First-principles data

r²SCAN + transition-state theory gives missing oxygen atom in amorphous In-Ga-Zn oxide with In, Ga and Zn in the atomic ratio 1:1:2 (162-atom model no. 2) (remark: a learned potential made the glass; not checked against measurements) a log₁₀ D_eff (cm² s⁻¹) at 100 °C, accounting for trapping in charge state 0, with the Fermi level at the conduction-band minimum of -19.0, a log₁₀ D_eff (cm² s⁻¹) at 200 °C, accounting for trapping in charge state 0, with the Fermi level at the conduction-band minimum of -15.2, a log₁₀ D_eff (cm² s⁻¹) at 300 °C, accounting for trapping in charge state 0, with the Fermi level at the conduction-band minimum of -12.7 and a log₁₀ D_eff (cm² s⁻¹) at 400 °C, accounting for trapping in charge state 0, with the Fermi level at the conduction-band minimum of -11.1.
DFT-LDA predicts that Al0.67Sc0.33N (wurtzite), Mg content 2.08% and Hf content 2.08% of cation sites (unstressed, disorder represented by a single Al30Sc16HfMgN48 quasirandom cell) has a low-frequency dielectric constant for E ⊥ c, clamped cell of 9.88 and an ε_zz (static, z ∥ c) at constant strain of 14.34.
rev-vdW-DF2 predicts that CH2NH on Ru(0001) has a ZPE change on adsorption of 0.05 eV, a net charge of the adsorbed species by Bader analysis of -0.47 e, a work function change upon adsorption at one adsorbate per 1.02 nm² of -0.47 eV and a highest harmonic vibrational frequency of the adsorbate of 3322 1/cm.
r²SCAN-D4//ωB97X-D3(BJ) gives the gas-phase dissociative ionization e⁻ + SnHMe → SnH⁺ + CH3 + 2 e⁻ (remark: not checked against measurements) a 0 K thermochemical limit for the reaction of 9.58 eV.
DD-RSH-CAM gives Ir substituting for Hf in ferroelectric orthorhombic HfO2 (remark: spin-orbit coupling matters here, and is left out; less sure for a partly filled d or f shell) an ε(3-/1-) − E_v of 4.86 eV and an E_c − ε(3-/1-) of 2.24 eV.
HSE06 (partly with r²SCAN force constants) + T-matrix and Boltzmann transport gives Sn substituting for Ge in argutite (GeO2) (neutral defects at 1e20 cm⁻³) (remark: the same calculation in r2SCAN missed its lab check) an average rate of phonon scattering by defects at 1.5 THz of 0.17 ns⁻¹, an average rate of phonon scattering by defects at 2 THz of 0.57 ns⁻¹, an average rate of phonon scattering by defects at 3 THz of 5.6 ns⁻¹, an average rate of phonon scattering by defects at 4 THz of 71 ns⁻¹, an average rate of phonon scattering by defects at 6 THz of 40 ns⁻¹ and an average rate of phonon scattering by defects at 8 THz of 37 ns⁻¹.
ωB97M-V//ωB97X-D3(BJ) gives the gas-phase dissociation Et2S2 → CH3CH2SS + C2H5 (parent molecule: diethyl disulfide) (remark: not checked against measurements) a dissociation energy at 0 K of 2.48 eV.
ωB97X-D3(BJ) gives the reactant complex of the gas-phase insertion Al(CH3CH(CH3)O)(CH3)2 + SiH2 → Al(CH3CH(CH3)O)(SiH2CH3)(CH3) (singlet spin state) a relative entropy at 298 K and 1 bar (vs. separated reactants) of -182.8 J/(mol K), an additional inter-reactant C–Si bond distance of 2.63 angstrom, a Mayer bond order of the additional C–Si bond between the two reactants of 0.23, an additional inter-reactant H–Si bond distance of 2.07 angstrom, a Mayer bond order of the additional H–Si bond between the two reactants of 0.14 and a Hirshfeld charge of the first reactant fragment of -0.13 e.
r²SCAN+rVV10//rev-vdW-DF2 predicts that an adlayer of Al(CH3) on Al-terminated Al3Ta(110) (1.4 nm² cell) (remark: not checked against measurements; at best metastable in rev-vdW-DF2) has an adlayer formation energy per adsorbate at 12.9/nm², with bulk Al, gaseous CH4 and gaseous H2 as reference states of 0.91 eV.
r²SCAN+rVV10//rev-vdW-DF2 gives ZnCl* → Zn* + Cl* on Cu(111) (remark: this method puts whole depositions too far uphill) an energy of reaction with all species adsorbed separately of 0.11 eV.
harmonic transition-state theory on optB88-vdW//rev-vdW-DF2 predicts that splitting of an adsorbed CH species into atomic C and atomic H, both adsorbed on Rh(111) (remark: the same calculation in rev-vdW-DF2 missed its lab check on barriers) has a log10 of the forward rate constant in s⁻¹ at 200 °C of 2.8, a log10 of the forward rate constant in s⁻¹ at 300 °C of 4.6, a log10 of the forward rate constant in s⁻¹ at 400 °C of 5.9 and a log10 k_b (s⁻¹ per site, unit coverages) at 300 °C of 6.9.
HSE predicts that F substituting for O next to B substituting for Si in α-quartz SiO2 (charge -1, spin 1/2, about C1 symmetry, nucleus: Si with 3 O at 1.65 Å, with the most spin) (remark: this charge is never the stable one) has an integrated spin magnetization in the atom's Voronoi volume of 0.632 electrons, a N_s↑ − N_s↓ in the atom's PAW sphere of 0.164 electrons, a net p-electron spin within the atom's projector augmented-wave sphere of 0.158 electrons and a d-orbital spin population in the atom's PAW sphere of 0.013 electrons.